Simulation summary

Compound & System & Functional & Remark & Result \\
\hline
appearance of Cl⁺ from gaseous GeCl$_3$(NSi$_2$H$_6$) under electron impact (co-products: GeCl$_2$(NSi$_2$H$_6$) + 2 e⁻) & - & r2SCAN-D4//ωB97X-D3(BJ) & not checked against measurements & thermochemical threshold energy at 0 K 16.81 eV \\
gaseous Sn(OH)(dmamp) & name: (1-dimethylamino-2-methyl-2-propoxo)(hydroxo)tin & B2GP-PLYP-D3(BJ)//ωB97X-D3(BJ) & not checked against measurements & vertical ionization energy 8.26 eV; adiabatic ionization energy 7.77 eV; adiabatic electron affinity (the anion is rearranged) -0.07 eV; anion vertical detachment energy (the anion is rearranged) 1.01 eV \\
gaseous MnH(CO) & name: carbonylhydridomanganese & B2GP-PLYP-D3(BJ)//ωB97X-D3(BJ) & not checked against measurements; spin-contaminated & vertical ionization energy 6.98 eV; adiabatic ionization energy 6.40 eV; vertical electron affinity 0.49 eV; adiabatic electron affinity 0.56 eV; anion vertical detachment energy 0.55 eV \\
HCHO adsorbed on bare Ru(0001) & coverage 0.99 per nm², intact & r2SCAN+rVV10 & - & net Bader charge on the adsorbate -0.63 e; work function change on adsorption -0.17 eV \\
bare RuAl (110) substrate & C atom (in C2H5; bonded to 2 H and C, and to 2 Ru of the surface) of reacted ZnEt2 (split into C2H5Zn (on Ru) and C2H5 (on Ru)), areal coverage of 1.00 per square nanometer & r2SCAN ΔSCF on r2SCAN+rVV10 geometries & not checked against measurements; other products may be lower & core-level C 1s binding-energy shift (relative to C bonded to 2 H, C and Zn in gaseous ZnEt2, after adding the adsorbate-free surface's work function) -0.03 eV; initial-state part of the C 1s shift (relative to C bonded to 2 H, C and Zn in gaseous ZnEt2, after adding the adsorbate-free surface's work function) 2.94 eV; final-state (screening) part of the C 1s shift (relative to C bonded to 2 H, C and Zn in gaseous ZnEt2, after adding the adsorbate-free surface's work function) -2.97 eV \\
aqueous cleavage of the Si-O bond of Si(OH)3-OH by HF with acetic acid & 3 additional explicit water molecules, 1 M preassociated etchant, associative pathway & ωB97M-V/SMD//B3LYP-D4 & this method missed its lab check; in ωB97M-V/SMD it lies below a neighboring minimum, so is no barrier from that side & Gibbs energy of the second transition state relative to the separated reactants (H transfer, 25 °C) 26.8 kJ/mol \\
amorphous InGaZnO$_4$ quenched at 270 K/ps & In atom (bonded to 6 O; 3.76 Å from the defect) at interstitial H (charge -1; as H on metal; nearest metals Zn at 1.7 Å, In at 1.8 Å, Ga at 3.0 Å, Zn at 3.0 Å and Ga at 3.5 Å) & LAK on r2SCAN geometries & such values missed their lab check, which had only other elements; a learned potential made the glass; usually not the lowest form at this charge & quadrupole coupling C_Q of ¹¹⁵In -174 MHz \\
gas-phase ion-pair formation e⁻ + AlMe2Cl → AlMeCl⁺ + CH3⁻ + e⁻ & - & r2SCAN-D4//ωB97X-D3(BJ) & not checked against measurements & thermochemical threshold energy at 0 K 10.46 eV \\